Simulation summary

Compound, Theory, Remark, "lg(k_upper / s⁻¹) at 300 °C, 100 Pa of N2"
gas-phase reaction BH2N(C(CH3)(NCH3))(CH3) → BH2N(C(CH3)(N))(CH3) + CH3, a collision-limit estimate on r²SCAN-D4//PBE0-D3(BJ) with Lindemann falloff, not checked against measurements, -8.1